{"compound": "LiAuSn", "space_group": "P6_3/mmc", "method": "r²SCAN", "avg. Bader vol. (Li) [Å³]": 3.9, "avg. Bader vol. (Au) [Å³]": 29.5, "avg. Bader vol. (Sn) [Å³]": 24.5}